Simulation summary

MnIrSi (space group Pnma) / PBEsol / magnetic moment: 1.12 μB per atom
TaSi5C6 (space group P3m1) / GFN1-xTB (tight binding) / density of states within about 0.4 eV of the Fermi level: 0.227 states/eV per atom